DFT results

crystal; symmetry; case; functional; remark; result
orthorhombic perovskite praseodymium indate; -; V_In; r2SCAN with HSE06 band edges; "further charges may be stable; 4f levels left out"; "(+1/-2) charge transition level above the VBM 1.11 eV; (+1/-2) charge transition level below the CBM 3.10 eV; (-2/-3) charge transition level above the VBM 1.30 eV; (-2/-3) charge transition level below the CBM 2.90 eV"
Y₀.₂₅Sc₀.₇₅Ni₄As₂; #136; randomly substituted solid solution; DFT-r2SCAN; -; "energy of mixing 0.6 meV per atom; regular-solution interaction parameter 0.021 eV per shared site; calculated density 7.84 g/cm3; relative volume of mixing ΔV_mix/V_Vegard 0.0 %"
baddeleyite (zirconia); -; Sc_Zr–Ca_Zr complex; DFT-HSE06; the host may rearrange around Ca_Zr–Sc_Zr(0); net magnetic moment of the defect with charge 0 1 μ_B
PbZrO3; I4/mcm; (001) surface, ending in PbO over ZrO2 and, on the other side, ending in ZrO2 over PbO; DFT-r2SCAN; -; "average surface energy of the two slab faces 0.94 J/m^2; mean direction-averaged surface stress (tensile positive) 1.2 N/m"
D019 YAl3; P63/mmc; (10-11) surface, ending in 2 Al over Y; DFT-r2SCAN; -; mean in-plane tensile surface stress 0.5 N/m
NiMgAgF₆(011) surface; #15; terminated by F over 2 F, from the bulk band edges; r2SCAN+U; -; electron affinity χ 7.12 eV
diamond-cubic Ge; Fd-3m; interstitial Au, in the growth that favours it most; r2SCAN with HSE06 band edges; -; defect formation energy at mid-gap 2.76 eV
gallium(III) telluride; #9; hole trapped by its own lattice distortion; r2SCAN+rVV10; no self-trapped carrier was found; stabilisation energy of the self-trapped state 0.00 eV
CuAu-I ordered InGaAs2; P-4m2; As on Ga's site; r2SCAN+rVV10 with HSE06 band edges; -; "zero-phonon transition energy for hole capture by the q = 0 defect 0.46 eV; reorganization energy for hole capture by the q = 0 defect 0.12 eV; average phonon energy ⟨ħω⟩ for hole trapping at a defect of charge 0 20 meV; lower-bound Huang-Rhys factor for capture of a hole by the defect with charge 0 6.0; classical energy barrier for hole capture by multiphonon emission at charge 0 0.24 eV; emission maximum assuming radiative hole capture by a center of charge 0 0.34 eV"
RhCaSr₃O₆(02-21) surface; #167; terminated by O (out of SrCaO₂) over O and Sr, from the bulk band edges; DFT-r2SCAN; -; electron affinity χ 3.64 eV
CaIn2F8; C2/m; Nd on Ca's site, in the growth that favours it most; r2SCAN with HSE06 band edges; -; "formation energy in the +1 charge state with the Fermi level at the valence band maximum -4.66 eV; formation energy in the 0 charge state with the Fermi level at the valence band maximum 1.11 eV; formation energy in the -1 charge state with the Fermi level at the valence band maximum 7.13 eV"
tungsten disulfide; #187; Cl_S, Wyckoff site 2h, x = 1/3, y = 2/3, z = 0.08; r2SCAN+rVV10 with HSE06 band edges; -; "zero-phonon transition energy for hole capture by the q = 0 defect 1.16 eV; reorganization energy for hole capture by the q = 0 defect 0.34 eV; average phonon energy ⟨ħω⟩ for hole trapping at a defect of charge 0 24 meV; lower-bound Huang-Rhys factor for capture of a hole by the defect with charge 0 14.2; classical energy barrier for hole capture by multiphonon emission at charge 0 0.50 eV; emission maximum assuming radiative hole capture by a center of charge 0 0.82 eV"
C-type scandium oxide; -; Mg_Sc–F_O complex; PBE0; a level of F_O–Mg_Sc(-2) may be missing; binding energy (isolated defects minus complex) for F_O′ + Mg_Sc′ ⇌ (F_O–Mg_Sc)′′ -0.03 eV
Ti₆O(0001) surface; #163; terminated by a half layer of O over 3 Ti; DFT-r2SCAN; -; work function φ 4.29 eV
Ba2NdSbO6; R-3; Mg on Nd's site, in the growth that favours it most; r2SCAN with HSE06 band edges; -; defect formation energy at mid-gap -0.56 eV
MnCs₄As₂S₈(-111) surface; #2; terminated by S over 2 Cs; r2SCAN+rVV10; -; on-site magnetic moment μ of the outermost Mn atoms 4.19 μ_B
AgSrP; #194; Pᵢ, in the growth limit that most favours this defect; r2SCAN with HSE06 band edges; further charges may be stable; defect formation energy at mid-gap 1.06 eV
ZrMg₄N₄; #2; V_N, Wyckoff position 2i (0.02, 0.32, 0.88); r2SCAN with HSE06 band edges; further charges may be stable; "number of unpaired electrons in the +3 charge state 0.00; number of unpaired electrons in the +2 charge state 1; number of unpaired electrons in the +1 charge state 0.00"
C4H5AgN2; P21/c; O on N's site, site 4e at 0.34 0.75 0.36; r2SCAN+rVV10 with HSE06 band edges; further charges may be stable; "zero-phonon transition energy for hole capture by the q = -1 defect 2.36 eV; reorganization energy for hole capture by the q = -1 defect 0.48 eV; average phonon energy ⟨ħω⟩ for hole trapping at a defect of charge -1 83 meV; classical energy barrier for hole capture by multiphonon emission at charge -1 1.84 eV; emission maximum assuming radiative hole capture by a center of charge -1 1.88 eV; photoluminescence linewidth at 300 K for recombination of a valence-band hole with the defect in charge state -1 0.49 eV"
Pb₃SI₃Br(10-1) surface; #11; terminated by I (out of PbIBr) over PbBr (out of PbIBr) and Pb, from the bulk band edges; DFT-HSE06; -; electron affinity χ 3.86 eV
wurtzite aluminum nitride; -; V_Al–S_N complex; DFT-HSE06; "S_N–v_Al can rearrange into a lower defect; v_Al can rearrange into a lower defect"; "binding energy (isolated defects minus complex) for S_N• + V_Al× ⇌ (S_N–V_Al)• 2.15 eV; binding energy (isolated defects minus complex) for S_N• + V_Al′ ⇌ (S_N–V_Al)× 2.60 eV; binding energy (isolated defects minus complex) for S_N• + V_Al′′ ⇌ (S_N–V_Al)′ 2.98 eV; binding energy (isolated defects minus complex) for S_N• + V_Al′′′ ⇌ (S_N–V_Al)′′ 3.34 eV"
monoclinic double perovskite MoCaSr₂O₆; -; -; DFT-r2SCAN; -; formation enthalpy -2.93 eV/atom
NiNbTeSe; #53; -; r2SCAN+rVV10; -; "energy cost of exfoliation per unit area (ΔE_exf) 24.5 meV/Å²; exfoliation energy per atom 75 meV per atom; exfoliation energy for a more favorable stacking order 25.0 meV/Å²; single-layer electronic density of states at the Fermi energy 0.57 per eV per atom; Φ_monolayer 4.77 eV"
BeCd₃S₄; #121; Sᵢ; r2SCAN with HSE06 band edges; -; "zero-phonon line for electron capture in charge state +1 2.06 eV; reorganisation energy λ for electron capture by a centre of charge +1 0.41 eV; average phonon energy ⟨ħω⟩ for electron trapping at a defect of charge +1 44 meV; lower bound on the HR factor for electron capture at charge +1 9.2; classical barrier for electron capture by multiphonon emission at a center of charge +1 1.67 eV; photoluminescence peak energy for radiative recombination of a conduction-band electron with the defect in charge state +1 1.65 eV"